DFT results

LaIrZnGe2 (space group I-4m2), Ir-193 Mossbauer data
functional: r2SCAN meta-GGA
δIS (Ir, rel. to Ir metal): -0.48 mm/s

Mg8Ni2In (space group C2/m)
functional: r2SCAN meta-GGA
imaginary part of the interband dielectric function at 0.5 eV: 110
imaginary part of the interband dielectric function at 0.75 eV: 81
imaginary part of the interband dielectric function at 1 eV: 54
imaginary part of the interband dielectric function at 1.25 eV: 36
imaginary part of the interband dielectric function at 1.5 eV: 31
imaginary part of the interband dielectric function at 2 eV: 19

C13H15ClN4O3 (space group P1)
functional: r2SCAN+rVV10
mean C Bader volume: 7.2 Å3
mean H Bader volume: 6.6 Å3
mean O Bader volume: 15.0 Å3
mean N Bader volume: 14.5 Å3
mean Cl Bader volume: 28.9 Å3

Ba10Al3Ge7 (space group P63/mcm)
functional: r2SCAN meta-GGA
barium 5d density of states at the Fermi energy per eV per barium atom: 0.28
aluminum 3p density of states at the Fermi energy per eV per aluminum atom: 0.26
germanium 4s density of states at the Fermi energy per eV per germanium atom: 0.004
germanium 4p density of states at the Fermi energy per eV per germanium atom: 0.12

C8H6O4 (space group P-1)
functional: r2SCAN+rVV10
calculated band gap: 2.81 eV

PbZn(SeO4)2 (space group R-3)
functional: r2SCAN meta-GGA
formation energy per atom: -1.00 eV atom⁻¹

K2TlNpO5 (space group Immm)
functional: r2SCAN meta-GGA
Vzz(K): -2.66 ×10²¹ V/m²
(Vxx − Vyy)/Vzz at the K site: 0.40
absolute value of the nuclear quadrupole coupling constant of potassium: 3.88 MHz
highest pure quadrupole resonance frequency of potassium: 1.99 MHz
Vzz(Tl): 9.48 ×10²¹ V/m²
(Vxx − Vyy)/Vzz at the Tl site: 0.48

La8CoRuPt2 (space group P2/m), 99Ru Mössbauer spectrum
functional: r2SCAN meta-GGA
δIS (Ru, rel. to Ru metal): 0.40 mm/s
Ru quadrupole coupling constant: 0.59 mm/s
Vzz(Ru): 7.66 ×10²¹ V/m²
(Vxx − Vyy)/Vzz at the Ru site: 0.49

Ti5NbSn2 (space group I4/mmm)
functional: r2SCAN meta-GGA
density of states at the Fermi level: 0.75 per eV per atom

MgZr2Ta (space group Pmmm)
functional: r2SCAN meta-GGA
bare Drude plasma energy: 4.34 eV
minimum unscreened ħω_p over polarizations: 3.30 eV
lowest plasmon energy: 16.37 eV
plasmonic quality factor −ε1/ε2 at 633 nm: 0.15
solar energy absorption of an opaque layer: 40 %
daylight transmittance of a 10 nm film: 21 %

G-phase Zr6Ni7Al16
functional: r2SCAN meta-GGA
bulk modulus: 142 GPa

K3Pb2TaS6 (space group C2/m)
functional: r2SCAN+rVV10 shifted to the HSE06 gap
calculated energy difference ΔE (absorption onset minus band gap): 0.02 eV
direct absorption onset at α = 10 μm⁻¹: 1.93 eV
ideal PCE at 0.5 μm absorber thickness (direct transitions only): 26.1 %

NaPbMnBr5 (space group C2/c)
functional: r2SCAN+U+rVV10
calculated minimum direct band gap: 3.64 eV
calculated Eg (with SOC): 2.91 eV

Pt3Au5 (space group Cmmm)
functional: r2SCAN meta-GGA
calculated Eg (with SOC): 0.00 eV

Ca2Rh4GaGe3 (space group P-4m2)
functional: r2SCAN meta-GGA
modulus of rigidity: 38.1 GPa
Young's modulus: 104 GPa
Poisson's ratio ν: 0.36
density ρ: 7.27 g/cm³
hydrostatic bulk modulus: 126 GPa
universal elastic anisotropy (AU): 0.28

ZrAuZn2 (space group Cmcm)
functional: r2SCAN meta-GGA
intensity reflection coefficient at 450 nm: 54 %
intensity reflection coefficient at 550 nm: 56 %
intensity reflection coefficient at 633 nm: 56 %
intensity reflection coefficient at 650 nm: 54 %

hydrochlorothiazide form I (C7H8ClN3O4S2)
functional: r2SCAN+rVV10
E above hull: 282 meV/atom
cohesive energy Ec: 4.57 eV atom⁻¹
density ρ: 1.75 g/cm³

CoNi5Al6 (space group Cmmm)
functional: r2SCAN meta-GGA
magnetic moment: 0.00 μB/atom

Tl3Bi2TiTe6 (space group C2/m)
functional: r2SCAN+rVV10
volume: 33.0 Å³/atom

Cu6Au2Ga (space group C2/m)
functional: r2SCAN meta-GGA
imaginary part of the interband dielectric function at 0.5 eV: 108
imaginary part of the interband dielectric function at 0.75 eV: 67
imaginary part of the interband dielectric function at 1 eV: 40
imaginary part of the interband dielectric function at 1.25 eV: 29
imaginary part of the interband dielectric function at 1.5 eV: 20
imaginary part of the interband dielectric function at 2 eV: 12

EuFe4P12 (space group Im-3)
functional: r2SCAN meta-GGA
real part of the dielectric function at 633 nm: 20
ε″(633 nm): 7.8

CsRbSiTe2S (space group C2/m)
functional: r2SCAN+rVV10
Cs 5p electron count per atom (filled states): 6.0
normalized first moment of the occupied Cs 5p projected density of states about the VBM: -8.13 eV
Rb 4p electron count per atom (filled states): 6.0
normalized first moment of the occupied Rb 4p projected density of states about the VBM: -10.92 eV
Si 3p electron count per atom (filled states): 2.3
Te 5s electron count per atom (filled states): 1.8

ordered TiI0.5Cl2.5 (space group Amm2)
functional: HSE06 hybrid DFT
calculated minimum direct band gap: 2.40 eV
calculated Eg (with SOC): 2.36 eV

Sr2MgCl6 (space group P21/c)
functional: r2SCAN+rVV10 shifted to the HSE06 gap
direct absorption onset at α = 1 μm⁻¹: 7.06 eV
calculated energy difference ΔE (absorption onset minus band gap): 0.10 eV
direct absorption onset at α = 10 μm⁻¹: 7.62 eV
absorption coefficient at 589 nm from direct transitions: 0.00 per μm
ideal PCE at 0.5 μm absorber thickness (direct transitions only): 0.0 %